Computed values

HSE06 on r2SCAN geometries predicts that aluminum nitride (space group P6₃mc) (wurtzite-type, sheared along [1̄1̄23] on (112̄2) with the remaining stresses relaxed to zero) (remark: on a coarse k-mesh that may miss the band edges) has a band gap at the r2SCAN maximum stress of 4.54 eV.